DFT results

crystal	case	functional	remark	energy separation of filled and empty bands in the doped crystal at the calculated k-points [eV]
MgZnO2 (Pmc21) with Zr on 12.5% of the Mg sites (2.6×10²¹ cm⁻³)	ordered alloy, periodic array of neutral dopants, at the undoped r2SCAN lattice, site symmetry m, no spin-orbit coupling	LAK on r2SCAN geometries	not checked against measurements; the host is distorted throughout the cell; another form is close in energy, and other methods may prefer it	1.090
O-doped 2H-MoSe₂ (P63/mmc, 6.25% of Se sites substituted, 2.0×10²¹ cm⁻³)	layered bulk crystal, periodic neutral dopants, pristine r2SCAN+rVV10 cell, no SOC	HSE06 on r2SCAN+rVV10 geometries	not checked against measurements; other states lie between the host-like edges	1.002
InGaZnO4 (R3m) with V on 11.1% of the Ga sites (1.4×10²¹ cm⁻³)	crystal with Ga and Zn in separate layers, periodic array of neutral dopants, at the undoped r2SCAN lattice, site symmetry m, no spin-orbit coupling	r²SCAN	not checked against measurements; another form is close in energy, and other methods may prefer it; a negative gap means that bands overlap	-0.012
4H-SiC (P63mc) with V on 2.78% of the C sites (1.3×10²¹ cm⁻³)	periodic array of neutral dopants, site beside 4 Si (hexagonal), at the undoped r2SCAN lattice, site symmetry m, no spin-orbit coupling	LAK on r2SCAN geometries	not checked against measurements; another form is close in energy, and other methods may prefer it; other states lie between the host-like edges	0.740
InGaZnO4 (R3m) with Sn on 25% of the Zn sites (3.1×10²¹ cm⁻³)	crystal with Ga and Zn in separate layers, periodic array of neutral dopants, at the undoped r2SCAN lattice, site symmetry m, no spin-orbit coupling	HSE06 on r2SCAN geometries	not checked against measurements; the host is distorted throughout the cell; another form is close in energy, and other methods may prefer it	1.327